Simulation summary

silicon (Si), As_Si-V_Si pair
functional: r2SCAN meta-GGA
lowest energy found relative to the nearest pair (charge +1, 3.85 Å apart): 0.84 eV
lowest energy found relative to the nearest pair (charge +1, 4.52 Å apart): 0.88 eV
lowest energy found relative to the nearest pair (charge +1, 5.45 Å apart): 0.90 eV

4H-silicon carbide (space group P6₃mc, No. 186), P_Si-V_C pair
functional: r2SCAN meta-GGA
lowest energy found relative to the nearest pair (charge +1, 3.61 Å apart): 1.14 eV
lowest energy found relative to the nearest pair (charge +1, 3.62 Å apart): 1.10 eV

2H-tungsten diselenide, Cl_Se-Mo_W pair
functional: r2SCAN meta-GGA
lowest energy found relative to the nearest pair (charge +1, 4.14 Å apart): 0.04 eV
lowest energy found relative to the nearest pair (charge +1, 4.81 Å apart): 0.04 eV
lowest energy found relative to the nearest pair (charge +1, 5.28 Å apart): 0.04 eV

wurtzite ZnO (space group P63mc), Ga on Zn's site next to Ga on Zn's site
functional: r2SCAN meta-GGA
lowest energy found relative to the nearest pair (charge +2, 4.56 Å apart): -0.22 eV

alpha-alumina, Ti_Al-Y_Al pair
functional: r2SCAN meta-GGA
lowest energy found relative to the nearest pair (charge +1, 3.85 Å apart): 0.28 eV

rutile germanium dioxide (space group P4₂/mnm, No. 136), F_O-F_O pair
functional: r2SCAN meta-GGA
lowest energy found relative to the nearest pair (charge +2, 3.76 Å apart): 0.31 eV
lowest energy found relative to the nearest pair (charge +2, 3.82 Å apart): 0.50 eV
lowest energy found relative to the nearest pair (charge +2, 4.3 Å apart): -0.01 eV
lowest energy found relative to the nearest pair (charge +2, 4.41 Å apart): -0.02 eV

sphalerite (zinc sulfide), Cl_S-Cl_S pair
functional: r2SCAN meta-GGA
lowest energy found relative to the nearest pair (charge +2, 5.39 Å apart): -0.12 eV

monoclinic ZrO2 (space group P21/c), Sr on Zr's site next to Y on Zr's site
functional: r2SCAN meta-GGA
lowest energy found relative to the nearest pair (charge -3, 4.56 Å apart): -0.08 eV

monoclinic hafnium oxide (space group P2₁/c, No. 14), Sn_Hf-Y_Hf pair
functional: r2SCAN meta-GGA
lowest energy found relative to the nearest pair (charge -1, 4.54 Å apart): 0.07 eV

beta-gallium oxide (space group C2/m, No. 12), Mg_Ga-Si_Ga pair
functional: r2SCAN meta-GGA
lowest energy found relative to the nearest pair (charge 0, 4.47 Å apart): 0.20 eV

anatase (titanium dioxide), F_O-V_O pair
functional: r2SCAN meta-GGA
lowest energy found relative to the nearest pair (charge +3, 3.73 Å apart): -0.05 eV
lowest energy found relative to the nearest pair (charge +3, 3.78 Å apart): -0.06 eV
lowest energy found relative to the nearest pair (charge +3, 4.51 Å apart): -0.07 eV

rutile tin dioxide (space group P4₂/mnm, No. 136), Al_Sn-F_O pair
functional: r2SCAN meta-GGA
lowest energy found relative to the nearest pair (charge 0, 3.61 Å apart): 0.43 eV
lowest energy found relative to the nearest pair (charge 0, 3.81 Å apart): 0.54 eV
lowest energy found relative to the nearest pair (charge 0, 4.26 Å apart): 0.46 eV
lowest energy found relative to the nearest pair (charge 0, 4.67 Å apart): 0.46 eV
lowest energy found relative to the nearest pair (charge 0, 4.83 Å apart): 0.47 eV

zinc-blende GaAs (space group F-43m), O on As's site next to Zn on Ga's site
functional: r2SCAN meta-GGA
lowest energy found relative to the nearest pair (charge 0, 4.7 Å apart): 0.49 eV

boron nitride (BN) (space group F4̄3m, No. 216), Be_B-O_N pair
functional: r2SCAN meta-GGA
lowest energy found relative to the nearest pair (charge 0, 2.99 Å apart): 0.83 eV

zinc-blende SiGe, Ga_Si-Ga_Si pair, an ordered alloy
functional: r2SCAN meta-GGA
lowest energy found relative to the nearest pair (charge -2, 5.55 Å apart): -0.11 eV

wurtzite GaN (space group P63mc), Ca on Ga's site next to Si on Ga's site
functional: r2SCAN meta-GGA
lowest energy found relative to the nearest pair (charge 0, 4.5 Å apart): 0.33 eV

hexagonal lanthanum oxide, F_O-Sr_La pair
functional: r2SCAN meta-GGA
lowest energy found relative to the nearest pair (charge 0, 4.79 Å apart): 0.10 eV
lowest energy found relative to the nearest pair (charge 0, 5.15 Å apart): 0.07 eV

β-silicon nitride, C_Si-O_N pair
functional: r2SCAN meta-GGA
lowest energy found relative to the nearest pair (charge +1, 3.38 Å apart): 1.78 eV
lowest energy found relative to the nearest pair (charge +1, 3.91 Å apart): 1.81 eV

indium phosphide (InP), Sn_In-V_In pair
functional: r2SCAN meta-GGA
remark: Sn_In–v_In can rearrange into a lower defect
lowest energy found relative to the nearest pair (charge -2, 5.91 Å apart): 0.26 eV

cubic diamond (carbon), Ge_C-Si_C pair
functional: r2SCAN meta-GGA
lowest energy found relative to the nearest pair (charge 0, 2.52 Å apart): -2.93 eV
lowest energy found relative to the nearest pair (charge 0, 2.95 Å apart): -3.01 eV
lowest energy found relative to the nearest pair (charge 0, 3.56 Å apart): -2.80 eV

InGaZnO4 (space group P2/m), Sn on In's site next to Zn on Ga's site, an ordered alloy
functional: r2SCAN meta-GGA
lowest energy found relative to the nearest pair (charge 0, 4.9 Å apart): 0.05 eV
lowest energy found relative to the nearest pair (charge 0, 4.91 Å apart): 0.04 eV

hafnium silicate (HfSiO₄) (space group I4₁/amd, No. 141), P_Si-Si_Hf pair
functional: r2SCAN meta-GGA
lowest energy found relative to the nearest pair (charge +1, 4.65 Å apart): 0.56 eV

bixbyite indium oxide (space group Ia3̄, No. 206), N_O-V_O pair
functional: r2SCAN meta-GGA
lowest energy found relative to the nearest pair (charge +1, 4.33 Å apart): 0.64 eV
lowest energy found relative to the nearest pair (charge +1, 4.64 Å apart): 0.76 eV

zircon (ZrSiO₄), F_O-V_Si pair
functional: r2SCAN meta-GGA
remark: F_O–v_Si can rearrange into a lower defect
lowest energy found relative to the nearest pair (charge -3, 3.32 Å apart): 2.21 eV
lowest energy found relative to the nearest pair (charge -3, 3.56 Å apart): 2.27 eV
lowest energy found relative to the nearest pair (charge -3, 4.01 Å apart): 1.68 eV
lowest energy found relative to the nearest pair (charge -3, 4.36 Å apart): 2.36 eV

zinc-blende AlAs (space group F-43m), O on As's site next to a vacancy of Al
functional: r2SCAN meta-GGA
lowest energy found relative to the nearest pair (charge -2, 4.71 Å apart): 1.57 eV

2H-molybdenum disulfide (space group P6₃/mmc, No. 194), F_S-N_S pair
functional: r2SCAN meta-GGA
lowest energy found relative to the nearest pair (charge 0, 4.44 Å apart): 0.50 eV
lowest energy found relative to the nearest pair (charge 0, 4.77 Å apart): 0.81 eV

germanium (Ge), In_Ge-Sb_Ge pair
functional: r2SCAN meta-GGA
lowest energy found relative to the nearest pair (charge 0, 4.01 Å apart): 0.20 eV
lowest energy found relative to the nearest pair (charge 0, 4.71 Å apart): 0.21 eV
lowest energy found relative to the nearest pair (charge 0, 5.68 Å apart): 0.25 eV

C-type scandium oxide, F_O-N_O pair
functional: r2SCAN meta-GGA
lowest energy found relative to the nearest pair (charge 0, 3.64 Å apart): 0.07 eV
lowest energy found relative to the nearest pair (charge 0, 3.99 Å apart): 0.02 eV
lowest energy found relative to the nearest pair (charge 0, 4.2 Å apart): 0.02 eV
lowest energy found relative to the nearest pair (charge 0, 4.24 Å apart): -0.01 eV
lowest energy found relative to the nearest pair (charge 0, 4.34 Å apart): 0.12 eV
lowest energy found relative to the nearest pair (charge 0, 4.48 Å apart): 0.15 eV